Calculated properties

Sc4InS2 (Cmcm, orthorhombic) by r²SCAN → superconducting pairing gap 0.025 meV, λL 85 nm, ξ 1800 nm, electronic specific heat coefficient γ including electron-phonon enhancement 15 mJ/(K² mol of formula units), electronic density of states N(EF) for both spin directions 0.65 per eV per atom, Drude plasma energy 2.7 eV
LiMn(CO3)2 (P-1) by r2SCAN+U (remark: without LO-TO splitting) → highest Γ-point phonon frequency 1513 cm⁻¹
ScSe2 (C2/m), at 300 K by r²SCAN → a-axis lattice thermal conductivity of a single 100 nm grain 3.3 W/(m K), single-grain lattice thermal conductivity κl (b axis, 100 nm grain) 2.8 W/(m K), intragrain lattice thermal conductivity along c for a grain size of 100 nm 3.6 W/(m K)
Ba2Pt3O8 (C2/m, monoclinic), n-type carriers by HSE06 + SOC → Seebeck coefficient at 300 K and a carrier concentration of 1e+18 cm⁻³ -689 uV/K, Seebeck coefficient at 300 K and a carrier concentration of 1e+19 cm⁻³ -490 uV/K, Seebeck coefficient at 300 K and a carrier concentration of 1e+20 cm⁻³ -293 uV/K, Seebeck coefficient at 300 K and a carrier concentration of 1e+21 cm⁻³ -104 uV/K